Calculated properties

| Compound | Space group | System | Functional | Remark | Result |
|---|---|---|---|---|---|
| tetragonal AgIn4Ni | P4/nbm | 1 + 1 superlattice | SevenNet-0 (machine-learned potential) | doubtful: it relaxed to a cell whose proportions differ from the given one's by over 8% | volume 21 Å³/atom |
| rhombohedral Mg2O6TiZr | R3 | 1 + 1 superlattice | PBEsol | - | volume 11 Å³/atom |
| cubic GaRhV6 | Pm-3 | - | TM | - | energy of formation -0.3 eV/atom |
| Ta2VFe | P4/mmm | - | r²SCAN | doubtful | net moment 0.0 μB/atom |